First-principles data

## SrAl4O7 (C2/c), selenium atom occupying an aluminum lattice site (site 1 of 2), 1 of 8 replaced
SevenNet-0+D3(BJ) (machine-learned potential) results
substitutional energy: 7.9 eV

## Ir4Ni (C2/m)
GGA-PBEsol results
total magnetic moment per atom: 0.0 μB per atom